Computed values

With PBEsol against the same structure relaxed again, we obtain for GaLaZn (P6_3/mmc, no. 194) (compare: structure) a PBEsol energy above the lower-energy polymorph reported for this attempt of 24 meV per atom. With PBEsol against the same structure relaxed again, we obtain for B2 AuZn (Pm-3m) (compare: structure) a PBEsol energy above the lower-energy polymorph reported for this attempt of 5 meV per atom.